[transition-state theory with Eckart tunneling on PBE0-D3(BJ)//ωB97X-D3(BJ)] the gas-phase ligand exchange Ru(CH3)Cp(CO)2 + SiH3N(CH3)2 → Ru(N(CH3)2)Cp(CO)2 + SiH3CH3 (remark: not checked against measurements): log10 rate constant (cm3 molecule-1 s-1, 100 °C, high-P limit) = -50.5, log10 rate constant (cm3 molecule-1 s-1, 200 °C, high-P limit) = -43.4, log10 rate constant (cm3 molecule-1 s-1, 300 °C, high-P limit) = -38.7, log10 rate constant (cm3 molecule-1 s-1, 400 °C, high-P limit) = -35.4
[transition-state theory with Eckart tunneling on ωB97M-V//ωB97X-D3(BJ)] gas-phase abstraction reaction of Ti(CH3)Cl3 with CH3 to give Ti(CH2)Cl3 and CH4 (remark: not checked against measurements): log10 rate constant (cm3 molecule-1 s-1, 100 °C, high-P limit) = -17.5, log10 rate constant (cm3 molecule-1 s-1, 200 °C, high-P limit) = -16.7, log10 rate constant (cm3 molecule-1 s-1, 300 °C, high-P limit) = -16.1, log10 rate constant (cm3 molecule-1 s-1, 400 °C, high-P limit) = -15.6
[transition-state theory with Eckart tunneling on r²SCAN-D4//ωB97X-D3(BJ)] gas-phase proton-transfer reaction SiI2(CH3)2 + HI → SiI3CH3 + CH4 (remark: the same calculation in ωB97M-V missed its lab check on rates): log10 rate constant (cm3 molecule-1 s-1, 100 °C, high-P limit) = -38.3, log10 rate constant (cm3 molecule-1 s-1, 200 °C, high-P limit) = -33.1, log10 rate constant (cm3 molecule-1 s-1, 300 °C, high-P limit) = -29.7, log10 rate constant (cm3 molecule-1 s-1, 400 °C, high-P limit) = -27.3
[transition-state theory with Eckart tunneling on PW6B95-D3(BJ)//ωB97X-D3(BJ)] gas-phase ligand exchange TaH3Cp2 + Al(CH3)3 → TaH3(CH3)Cp + Al(CH3)2Cp (remark: not checked against measurements): log10 rate constant (cm3 molecule-1 s-1, 100 °C, high-P limit) = -36.0, log10 rate constant (cm3 molecule-1 s-1, 200 °C, high-P limit) = -31.7, log10 rate constant (cm3 molecule-1 s-1, 300 °C, high-P limit) = -28.8, log10 rate constant (cm3 molecule-1 s-1, 400 °C, high-P limit) = -26.8
[transition-state theory with Eckart tunneling on ωB97M-V//ωB97X-D3(BJ)] homogeneous gas reaction in which SiCl(CH3)3 and GeH4 swap ligands to yield SiH(CH3)3 and GeH3Cl (remark: not checked against measurements): log10 rate constant (cm3 molecule-1 s-1, 100 °C, high-P limit) = -42.8, log10 rate constant (cm3 molecule-1 s-1, 200 °C, high-P limit) = -36.5, log10 rate constant (cm3 molecule-1 s-1, 300 °C, high-P limit) = -32.3, log10 rate constant (cm3 molecule-1 s-1, 400 °C, high-P limit) = -29.4
[transition-state theory with Eckart tunneling on PW6B95-D3(BJ)//ωB97X-D3(BJ)] vapor-phase SiH2Cl2 addition to VOCl3 producing V(SiH2ClO)Cl4 (remark: not checked against measurements; may be far slower at low pressure): log10 rate constant (cm3 molecule-1 s-1, 100 °C, high-P limit) = -30.0, log10 rate constant (cm3 molecule-1 s-1, 200 °C, high-P limit) = -26.9, log10 rate constant (cm3 molecule-1 s-1, 300 °C, high-P limit) = -24.8, log10 rate constant (cm3 molecule-1 s-1, 400 °C, high-P limit) = -23.3
[transition-state theory with Eckart tunneling on r²SCAN-D4//ωB97X-D3(BJ)] gas-phase silyl group transfer between NbBr5 and Si2Cl6 producing Nb(SiCl3)Br4 and SiBrCl3 (remark: not checked against measurements): log10 rate constant (cm3 molecule-1 s-1, 100 °C, high-P limit) = -42.1, log10 rate constant (cm3 molecule-1 s-1, 200 °C, high-P limit) = -36.6, log10 rate constant (cm3 molecule-1 s-1, 300 °C, high-P limit) = -33.1, log10 rate constant (cm3 molecule-1 s-1, 400 °C, high-P limit) = -30.5
[transition-state theory with Eckart tunneling on CCSD(T)//ωB97X-D3(BJ)] gas-phase proton-transfer reaction SiH3Br + H2 → SiH4 + HBr (remark: the same calculation in ωB97M-V missed its lab check on rates; its basis overbinds saddles with such heavy atoms, so the barrier is probably too low): log10 rate constant (cm3 molecule-1 s-1, 100 °C, high-P limit) = -43.8, log10 rate constant (cm3 molecule-1 s-1, 200 °C, high-P limit) = -36.9, log10 rate constant (cm3 molecule-1 s-1, 300 °C, high-P limit) = -32.4, log10 rate constant (cm3 molecule-1 s-1, 400 °C, high-P limit) = -29.3
[transition-state theory with Eckart tunneling on ωB97M-V//ωB97X-D3(BJ)] gas-phase abstraction reaction of HfF4 with SiCl3 to give HfF3 and SiCl3F (remark: not checked against measurements; part of the path wasn't followed, so the barrier may be higher; strong spin-orbit coupling is left out): log10 rate constant (cm3 molecule-1 s-1, 100 °C, high-P limit) = -16.5, log10 rate constant (cm3 molecule-1 s-1, 200 °C, high-P limit) = -16.1, log10 rate constant (cm3 molecule-1 s-1, 300 °C, high-P limit) = -15.9, log10 rate constant (cm3 molecule-1 s-1, 400 °C, high-P limit) = -15.6
[transition-state theory with Eckart tunneling on PBE0-D3(BJ)//ωB97X-D3(BJ)] gas-phase addition Mo((CH3)3CN)2(N(CH3)2)2 + SiH4 → MoH(SiH3NC(CH3)3)((CH3)3CN)(N(CH3)2)2 (remark: not checked against measurements; part of the path wasn't followed, so the barrier may be higher; may be far slower at low pressure): log10 rate constant (cm3 molecule-1 s-1, 100 °C, high-P limit) = -25.3, log10 rate constant (cm3 molecule-1 s-1, 200 °C, high-P limit) = -23.2, log10 rate constant (cm3 molecule-1 s-1, 300 °C, high-P limit) = -21.7, log10 rate constant (cm3 molecule-1 s-1, 400 °C, high-P limit) = -20.7
[transition-state theory with Eckart tunneling on r²SCAN-D4//ωB97X-D3(BJ)] gas-phase protolysis Nb((CH3)3CN)(N(CH3)2)3 + (CH3)2NNH2 → Nb(CH3N(CH3)NH)((CH3)3CN)(N(CH3)2)2 + HN(CH3)2 (remark: the same calculation in ωB97M-V missed its lab check on rates): log10 rate constant (cm3 molecule-1 s-1, 100 °C, high-P limit) = -18.5, log10 rate constant (cm3 molecule-1 s-1, 200 °C, high-P limit) = -18.1, log10 rate constant (cm3 molecule-1 s-1, 300 °C, high-P limit) = -17.8, log10 rate constant (cm3 molecule-1 s-1, 400 °C, high-P limit) = -17.6
[transition-state theory with Eckart tunneling on CCSD(T)//ωB97X-D3(BJ)] oxidative addition reaction IrCl(CO)3 + SiH2Cl2 → IrH(SiHCl2)Cl(CO)3 in the gas phase (remark: the same calculation in ωB97M-V missed its lab check on rates; may be far slower at low pressure; its basis overbinds saddles with such heavy atoms, so the barrier is probably too low): log10 rate constant (cm3 molecule-1 s-1, 100 °C, high-P limit) = -18.0, log10 rate constant (cm3 molecule-1 s-1, 200 °C, high-P limit) = -17.4, log10 rate constant (cm3 molecule-1 s-1, 300 °C, high-P limit) = -17.0, log10 rate constant (cm3 molecule-1 s-1, 400 °C, high-P limit) = -16.7
[transition-state theory with Eckart tunneling on r²SCAN-D4//ωB97X-D3(BJ)] gas-phase protolytic ligand exchange between SnCl4 and CH3C(O)OH forming Sn(CH3C(O)O)Cl3 and HCl (remark: the same calculation in ωB97M-V missed its lab check on rates): log10 rate constant (cm3 molecule-1 s-1, 100 °C, high-P limit) = -19.2, log10 rate constant (cm3 molecule-1 s-1, 200 °C, high-P limit) = -18.2, log10 rate constant (cm3 molecule-1 s-1, 300 °C, high-P limit) = -17.5, log10 rate constant (cm3 molecule-1 s-1, 400 °C, high-P limit) = -17.0
[transition-state theory with Eckart tunneling on PW6B95-D3(BJ)//ωB97X-D3(BJ)] gas-phase proton-transfer reaction MoO(OH)2Cl2 + H2O → MoO(OH)3Cl + HCl (remark: the same calculation in ωB97M-V missed its lab check on rates): log10 rate constant (cm3 molecule-1 s-1, 100 °C, high-P limit) = -15.8, log10 rate constant (cm3 molecule-1 s-1, 200 °C, high-P limit) = -15.4, log10 rate constant (cm3 molecule-1 s-1, 300 °C, high-P limit) = -15.0, log10 rate constant (cm3 molecule-1 s-1, 400 °C, high-P limit) = -14.8
[transition-state theory with Eckart tunneling on CCSD(T)//ωB97X-D3(BJ)] homogeneous gas reaction in which ReF6 and BH3 swap ligands to yield ReHF5 and BH2F (remark: not checked against measurements; strong spin-orbit coupling is left out; its basis overbinds saddles with such heavy atoms, so the barrier is probably too low): log10 rate constant (cm3 molecule-1 s-1, 100 °C, high-P limit) = -17.3, log10 rate constant (cm3 molecule-1 s-1, 200 °C, high-P limit) = -16.3, log10 rate constant (cm3 molecule-1 s-1, 300 °C, high-P limit) = -15.6, log10 rate constant (cm3 molecule-1 s-1, 400 °C, high-P limit) = -15.1
[transition-state theory with Eckart tunneling on ωB97M-V//ωB97X-D3(BJ)] gas-phase protolysis Ti(CH3)2Cp2 + N2H4 → Ti(NH2NH)(CH3)2Cp + CpH (remark: this method missed its lab check on rates): log10 rate constant (cm3 molecule-1 s-1, 100 °C, high-P limit) = -27.1, log10 rate constant (cm3 molecule-1 s-1, 200 °C, high-P limit) = -24.4, log10 rate constant (cm3 molecule-1 s-1, 300 °C, high-P limit) = -22.6, log10 rate constant (cm3 molecule-1 s-1, 400 °C, high-P limit) = -21.2
[transition-state theory with Eckart tunneling on PBE0-D3(BJ)//ωB97X-D3(BJ)] oxidative addition reaction IrH(CO)3 + CH3CH2I → IrH(C2H5)I(CO)3 in the gas phase (remark: the same calculation in ωB97M-V missed its lab check on rates; may be far slower at low pressure; backside and radical paths weren't searched): log10 rate constant (cm3 molecule-1 s-1, 100 °C, high-P limit) = -29.1, log10 rate constant (cm3 molecule-1 s-1, 200 °C, high-P limit) = -26.2, log10 rate constant (cm3 molecule-1 s-1, 300 °C, high-P limit) = -24.3, log10 rate constant (cm3 molecule-1 s-1, 400 °C, high-P limit) = -23.0
[transition-state theory with Eckart tunneling on CCSD(T)//ωB97X-D3(BJ)] gas-phase proton-transfer reaction Ti(NH2)2I2 + NH3 → Ti(NH2)3I + HI (remark: the same calculation in ωB97M-V missed its lab check on rates; its basis overbinds saddles with such heavy atoms, so the barrier is probably too low): log10 rate constant (cm3 molecule-1 s-1, 100 °C, high-P limit) = -21.4, log10 rate constant (cm3 molecule-1 s-1, 200 °C, high-P limit) = -19.8, log10 rate constant (cm3 molecule-1 s-1, 300 °C, high-P limit) = -18.6, log10 rate constant (cm3 molecule-1 s-1, 400 °C, high-P limit) = -17.8
[transition-state theory with Eckart tunneling on ωB97M-V//ωB97X-D3(BJ)] oxidative addition reaction Ru(PF3)4 + CH4 → RuH(CH3)(PF3)4 in the gas phase (remark: this method missed its lab check on rates; may be far slower at low pressure): log10 rate constant (cm3 molecule-1 s-1, 100 °C, high-P limit) = -14.9, log10 rate constant (cm3 molecule-1 s-1, 200 °C, high-P limit) = -14.6, log10 rate constant (cm3 molecule-1 s-1, 300 °C, high-P limit) = -14.4, log10 rate constant (cm3 molecule-1 s-1, 400 °C, high-P limit) = -14.2
[transition-state theory with Eckart tunneling on PBE0-D3(BJ)//ωB97X-D3(BJ)] gas-phase proton-transfer reaction RuO(NH2)F3 + NH3 → RuO(NH2)2F2 + HF (remark: the same calculation in ωB97M-V missed its lab check on rates; overstated, as the saddle lies below the reactants): log10 rate constant (cm3 molecule-1 s-1, 100 °C, high-P limit) = -11.3, log10 rate constant (cm3 molecule-1 s-1, 200 °C, high-P limit) = -11.9, log10 rate constant (cm3 molecule-1 s-1, 300 °C, high-P limit) = -12.2, log10 rate constant (cm3 molecule-1 s-1, 400 °C, high-P limit) = -12.4
[transition-state theory with Eckart tunneling on ωB97M-V//ωB97X-D3(BJ)] the gas-phase abstraction Cu(P(CH3)3)(acac) + CH3 → Cu(CH3C(O)CHC(CH2)O)(P(CH3)3) + CH4, acac: acetylacetonate (remark: not checked against measurements): log10 rate constant (cm3 molecule-1 s-1, 100 °C, high-P limit) = -18.3, log10 rate constant (cm3 molecule-1 s-1, 200 °C, high-P limit) = -17.4, log10 rate constant (cm3 molecule-1 s-1, 300 °C, high-P limit) = -16.6, log10 rate constant (cm3 molecule-1 s-1, 400 °C, high-P limit) = -16.1
[transition-state theory with Eckart tunneling on CCSD(T)//ωB97X-D3(BJ)] the gas-phase protolysis Al(C2H5)2F + HF → Al(C2H5)F2 + C2H6 (remark: the same calculation in ωB97M-V missed its lab check on rates; overstated, as the saddle lies below the reactants): log10 rate constant (cm3 molecule-1 s-1, 100 °C, high-P limit) = -11.2, log10 rate constant (cm3 molecule-1 s-1, 200 °C, high-P limit) = -11.7, log10 rate constant (cm3 molecule-1 s-1, 300 °C, high-P limit) = -11.9, log10 rate constant (cm3 molecule-1 s-1, 400 °C, high-P limit) = -12.1
[transition-state theory with Eckart tunneling on PW6B95-D3(BJ)//ωB97X-D3(BJ)] the gas-phase abstraction Si(CH3)3(N(CH3)2) + Cl → Si(CH2)(CH3)2(N(CH3)2) + HCl (remark: overstated, as the saddle lies below the reactants): log10 rate constant (cm3 molecule-1 s-1, 100 °C, high-P limit) = -9.4, log10 rate constant (cm3 molecule-1 s-1, 200 °C, high-P limit) = -9.5, log10 rate constant (cm3 molecule-1 s-1, 300 °C, high-P limit) = -9.7, log10 rate constant (cm3 molecule-1 s-1, 400 °C, high-P limit) = -9.9
[transition-state theory with Eckart tunneling on PW6B95-D3(BJ)//ωB97X-D3(BJ)] the gas-phase abstraction Mo(PhMe)2 + H → Mo(cyclo[C(CH2)CHCHCHCHCH])(PhMe) + H2 (remark: not checked against measurements): log10 rate constant (cm3 molecule-1 s-1, 100 °C, high-P limit) = -13.2, log10 rate constant (cm3 molecule-1 s-1, 200 °C, high-P limit) = -12.7, log10 rate constant (cm3 molecule-1 s-1, 300 °C, high-P limit) = -12.3, log10 rate constant (cm3 molecule-1 s-1, 400 °C, high-P limit) = -12.0
[transition-state theory with Eckart tunneling on ωB97M-V//ωB97X-D3(BJ)] gas-phase proton-transfer reaction MoH3Cl + H2 → MoH4 + HCl (remark: this method missed its lab check on rates): log10 rate constant (cm3 molecule-1 s-1, 100 °C, high-P limit) = -29.9, log10 rate constant (cm3 molecule-1 s-1, 200 °C, high-P limit) = -25.7, log10 rate constant (cm3 molecule-1 s-1, 300 °C, high-P limit) = -22.9, log10 rate constant (cm3 molecule-1 s-1, 400 °C, high-P limit) = -21.0
[transition-state theory with Eckart tunneling on PW6B95-D3(BJ)//ωB97X-D3(BJ)] gas-phase ligand transfer Pt(CH3)2(1,5-cod) + AlI3 → Pt(CH3)(1,5-cod)I + Al(CH3)I2, cod: 1,5-cyclooctadiene (remark: not checked against measurements; part of the path wasn't followed, so the barrier may be higher; overstated, as the saddle lies below the reactants): log10 rate constant (cm3 molecule-1 s-1, 100 °C, high-P limit) = -9.8, log10 rate constant (cm3 molecule-1 s-1, 200 °C, high-P limit) = -9.8, log10 rate constant (cm3 molecule-1 s-1, 300 °C, high-P limit) = -10.1, log10 rate constant (cm3 molecule-1 s-1, 400 °C, high-P limit) = -10.9
[transition-state theory with Eckart tunneling on PBE0-D3(BJ)//ωB97X-D3(BJ)] gas-phase oxidative addition IrCp + NH3 → IrH(NH2)Cp (remark: the same calculation in ωB97M-V missed its lab check on rates; in ωB97M-V at 300 °C it's limited by collisions, so only an upper bound; needs a change of spin, so may be far slower; overstated, as the saddle lies below the reactants; may be far slower at low pressure; strong spin-orbit coupling is left out): log10(k∞/cm³ molecule⁻¹ s⁻¹) at 100 °C on the triplet surface = -9.3, log10(k∞/cm³ molecule⁻¹ s⁻¹) at 200 °C on the triplet surface = -9.2, log10(k∞/cm³ molecule⁻¹ s⁻¹) at 300 °C on the triplet surface = -9.2, log10(k∞/cm³ molecule⁻¹ s⁻¹) at 400 °C on the triplet surface = -9.1
[transition-state theory with Eckart tunneling on PBE0-D3(BJ)//ωB97X-D3(BJ)] gas-phase ligand exchange InF3 + Si(CH3)3(N(CH3)2) → In(N(CH3)2)F2 + SiF(CH3)3 (remark: not checked against measurements; overstated, as the saddle lies below the reactants): log10 rate constant (cm3 molecule-1 s-1, 100 °C, high-P limit) = -9.7, log10 rate constant (cm3 molecule-1 s-1, 200 °C, high-P limit) = -10.6, log10 rate constant (cm3 molecule-1 s-1, 300 °C, high-P limit) = -11.5, log10 rate constant (cm3 molecule-1 s-1, 400 °C, high-P limit) = -12.1
[transition-state theory with Eckart tunneling on CCSD(T)//ωB97X-D3(BJ)] gas-phase silyl group transfer between CoCl2 and Si2H6 producing Co(SiH3)Cl and SiH3Cl (remark: not checked against measurements; its basis overbinds saddles with such heavy atoms, so the barrier is probably too low): log10 rate constant (cm3 molecule-1 s-1, 100 °C, high-P limit) = -24.8, log10 rate constant (cm3 molecule-1 s-1, 200 °C, high-P limit) = -22.3, log10 rate constant (cm3 molecule-1 s-1, 300 °C, high-P limit) = -20.7, log10 rate constant (cm3 molecule-1 s-1, 400 °C, high-P limit) = -19.5
[transition-state theory with Eckart tunneling on PW6B95-D3(BJ)//ωB97X-D3(BJ)] gas-phase protolysis Ta((CH3)3CN)(N(CH3)2)3 + N2H4 → Ta((CH3)3CN)(N(CH3)2)2(NH2NH) + HN(CH3)2 (remark: the same calculation in ωB97M-V missed its lab check on rates): log10 rate constant (cm3 molecule-1 s-1, 100 °C, high-P limit) = -17.0, log10 rate constant (cm3 molecule-1 s-1, 200 °C, high-P limit) = -16.6, log10 rate constant (cm3 molecule-1 s-1, 300 °C, high-P limit) = -16.4, log10 rate constant (cm3 molecule-1 s-1, 400 °C, high-P limit) = -16.1
[transition-state theory with Eckart tunneling on PW6B95-D3(BJ)//ωB97X-D3(BJ)] homogeneous gas reaction in which Al(CH3)2Cl and SiH2I2 swap ligands to yield Al(CH3)ClI and SiH2ICH3 (remark: not checked against measurements): log10 rate constant (cm3 molecule-1 s-1, 100 °C, high-P limit) = -25.8, log10 rate constant (cm3 molecule-1 s-1, 200 °C, high-P limit) = -23.7, log10 rate constant (cm3 molecule-1 s-1, 300 °C, high-P limit) = -22.2, log10 rate constant (cm3 molecule-1 s-1, 400 °C, high-P limit) = -21.2
[transition-state theory with Eckart tunneling on PBE0-D3(BJ)//ωB97X-D3(BJ)] gas-phase proton-transfer reaction GeCl4 + CH3C(O)OH → GeCl3OC(CH3)(O) + HCl (remark: the same calculation in ωB97M-V missed its lab check on rates): log10 rate constant (cm3 molecule-1 s-1, 100 °C, high-P limit) = -22.5, log10 rate constant (cm3 molecule-1 s-1, 200 °C, high-P limit) = -20.8, log10 rate constant (cm3 molecule-1 s-1, 300 °C, high-P limit) = -19.7, log10 rate constant (cm3 molecule-1 s-1, 400 °C, high-P limit) = -18.9